Computed values

Crystal; Symmetry; System; Functional; Remark; Result
BeZnS2; Pmn21; (110) surface, 9.7 Å film; PET-MAD-S 1.6 (machine-learned potential); -; surface energy γ 1.14 J/m²
δ-Al₃Ni₂; -; point defect Mo_Al (6-fold site), 1 in 18; r²SCAN; -; "a-axis length 4.031 angstrom; c lattice constant 4.851 angstrom; average of the 6 shortest interatomic distances from the doping site 2.430 angstrom; ΔV/V (per-atom volumes) 1.034 %"
Mg₂TaN₃; C2/m, #12; point defect Zr_Ta, 1 in 6; r2SCAN+D3(BJ)-ATM; -; energy of substitution 0.84 eV
Ba2Au5As3; P-4m2; -; r²SCAN; -; D(E) averaged from about 0.4 eV below to about 0.4 eV above EF 0.295 states/eV per atom
HfWTi₂O₈; C2/m, #12; point defect Liᵢ⁰, 36-atom cell; r²SCAN; doubtful; "D(E) averaged from about 0.4 eV below to about 0.4 eV above EF 0.293 states/eV per atom; spin polarization P close to the Fermi level 74.75 %; total spin moment per cell 6.999 Bohr magnetons"
ordered LaGa₀.₈Al₀.₂(101) surface; P4/mmm, #123; 10.9 Å film; HSE; -; WF 3.18 eV
La2Ag2SiSn; P3m1; neutral Ag-on-Si antisite, 24-atom cell; LDA; doubtful: the cells may differ in a second way, such as a distortion that only some of them made, so their differences needn't come from the stated change; D(E) averaged from about 0.4 eV below to about 0.4 eV above EF 0.524 states/eV per atom
Sn2PbTeO4Br2; Amm2; -; GGA-PBEsol; -; atomic volume 19.2 Å^3/atom
Cs₂NaMnH₆(112̄0) surface; P3̄m1, #164; 12.4 Å film; r2SCAN+rVV10; -; magnetization M 0.20 μ_B/atom
monoclinic lanthanum orthotantalate(001) surface; -; 11.5 Å film; r2SCAN+rVV10; -; calculated direct band gap 4.377 eV
Sc₂AgAl₂; P4/mbm, #127; point defect Au_Ag, 1 in 6; r²SCAN; -; energy of substitution -1.19 eV
TiPd6Bi; P4/mmm; neutral Pd vacancy (next to 2 Bi, 8 Pd and 2 Ti), 32-atom cell, from the pure elements; GGA-PBEsol; -; E_f 1.58 eV